Simulation summary

Formula, Symmetry, Case, Method, Remark, Result
B₄PAs₂Sb, Pmm2, "neutral V(P), calculated in a cell of 32 atoms", vdW-DF-cx, doubtful, total magnetization of the cell 0.498 Bohr magnetons; max. atomic spin moment ms 0.082 Bohr magnetons
BaMgS₂ (100), Pnma, 7.1-Å-thick slab, r²SCAN+SOC, -, electron affinity (EA) 3.28 eV
In3AlAs3Sb, Pmm2, "neutral Al-on-Sb antisite, 32-atom cell", r²SCAN, -, average nearest-neighbor outward relaxation at the defect site -0.076 Å; largest displacement of a host atom 0.201 Å
Ti₂Pd₂In (100), P4/mbm, 11.0-Å-thick slab, HSE, -, vacuum work function 3.76 eV
Cs₂MgMnCl₆, I4/mmm, -, r²SCAN, -, calculated largest energy gap near the Fermi level 3.727 eV; calculated gap between the highest occupied and lowest unoccupied levels 3.727 eV
Cs₂In₃, I4/mmm, -, r²SCAN, -, calculated band-gap energy 0.00 eV
NaTaBr₆, C2/m, "isolated sheet, 2 monolayers", r²SCAN+D3(BJ), doubtful, hole eff. mass (directional harmonic avg.) 2.249 m0
K₃ReH₆, Fm-3m, "Sr(K) (6-fold site), 1 of 12 replaced", MACE-MPA-0 (machine-learned potential), -, substitution energy E_sub -1.03 eV